Task: estimate the HSE06+D3 result for Tl2SeS in Fmmm.
Answer: E_form -0.31 eV/atom

Task: estimate the r²SCAN result for ThOs4B4 in P42/n.
Answer: E_form -0.48 eV/atom

Q: What does HSE06+D3 give for HfS3 in P21/m?
A: The E_form is -1.41 eV/atom.

Q: What does r2SCAN+rVV10 give for AlIrSe4 in No. 10 (spin-paired calculation)?
A: The E_form is -0.50 eV/atom.

Task: estimate the r²SCAN result for Co(C6H6O2N4S)2(NO3)2 in P-1.
Answer: E_form -0.19 eV/atom

Q: What does r²SCAN give for RbK2Ho(PO4)2 in No. 164?
A: The E_form is -2.83 eV/atom.

Q: What does r2SCAN+U+rVV10 give for copper(II) monofluorophosphate in No. 2?
A: The E_form is -2.03 eV/atom.

Q: What does r²SCAN give for NiRu3Al4 in Im-3m?
A: The E_form is -0.75 eV/atom.

Task: estimate the r²SCAN result for lithium indium double molybdate in No. 15.
Answer: E_form -2.13 eV/atom

Task: estimate the HSE06 result for CdSb2S4 in C2/m.
Answer: E_form -0.39 eV/atom

Q: What does r2SCAN+U give for CuFeO3 in No. 148?
A: The E_form is -1.10 eV/atom.

Q: What does HSE06 give for Li7TaO6 in No. 146?
A: The E_form is -2.27 eV/atom.

Q: What does r²SCAN give for Y9AlGe3S21 in No. 146?
A: The E_form is -1.80 eV/atom.

Task: estimate the r2SCAN+rVV10 result for Ca4In3Ge4 in No. 12.
Answer: E_form -0.60 eV/atom

Q: What does HSE06 give for Li2PdO2 in No. 71?
A: The E_form is -1.45 eV/atom.

Task: estimate the r²SCAN result for perovskite LaZrO2N.
Answer: E_form -3.04 eV/atom